Simulation summary

When LaGeH (Pnma) is calculated with HSE06, the calculated band gap is 0.0 eV.
We ran DD-r²SCANH with spin-orbit coupling on Y4Al4O11 (P1) and found that its calculated band gap is 3.5 eV.
We ran PBEsol, with HSE06's band energies on ZnTbSbO (P4/nmm) and found that its acoustic phonons' share of the electrons' resistance, to the nearest 5% is 15 %, its momentum relaxation time of electrons is 17 fs, its electron mobility from full matrix elements, along the best axis is 31 cm²/(V s), its size of the Seebeck coefficient with 10¹⁸ electrons per cm³, by that model is 510 μV/K, its electrons' density-of-states mass on HSE06's bands is 1.59 mₑ and its electron mobility in the basal plane, where the crystal is tetragonal, trigonal or hexagonal is 31 cm²/(V s).
We ran HSE06 on In2S3 (R-3c) and found that its least vertical distance from the electrons' band to the next, near its edge, in HSE06, up to 5 eV is 1.74 eV.
We ran r²SCAN with the coupling to phonons on In5RhZr (P4/mmm) and found that its Sommerfeld coefficient γ in r2SCAN, with any correction for spin-orbit coupling is 8.09 mJ/(mol K²).
When AlHg2AgTe4 (I-4) is calculated with r²SCAN, the formation energy is -0.3 eV per atom.
When Cu3K2Ge5O14 (P-1) is calculated with HSE06, on the structure from r²SCAN+U, the electronic permittivity is 3.09.
We ran HSE06 on Sm3AuO6 (P-1) and found that its formation energy is -2.7 eV per atom.